First-principles data

At the DFT (PBEsol) level, 4H-SiC shows a ΔE relative to R3m of -0.47 meV/atom.
According to PBE+D3(BJ), hexagonal ordered Sn$_{0.5}$Ge$_{0.5}$ (space group P6$_3$mc) has a ΔE relative to R3m of -26.92 meV/atom.
According to PW91, zinc-blende ZnS (space group F-43m) (remark: doubtful: it includes the strain energy of another functional's geometry) has a ΔE relative to R3m of -1.63 meV/atom.
According to rev-vdW-DF2, trigonal ordered Cd$_{0.5}$Zn$_{0.5}$Se (space group P3m1) has a ΔE relative to R3m of 4.33 meV/atom.
At the LAK level, rhombohedral ordered Mg$_{0.75}$Zn$_{0.25}$O (space group R$\bar{3}$m) (remark: doubtful: it includes the strain energy of another functional's geometry) shows a ΔE relative to R3m of -71.19 meV/atom.
According to MACE-MPA-0 (machine-learned potential), tetragonal BaTiO3 (space group P4mm) has a ΔE relative to R3m of 3.64 meV/atom.